## TiSiC2 (space group P63mc), shear strain of +2.4% between the [0001] and [11-20] directions
DFT-PBEsol results
lowest Γ-point phonon frequency excluding acoustic modes (imaginary reported as negative): 101.8 1/cm

## NiPtBa4 (space group C2/m)
DFT-PBEsol results
lowest Γ-point phonon frequency excluding acoustic modes (imaginary reported as negative): 38.32 1/cm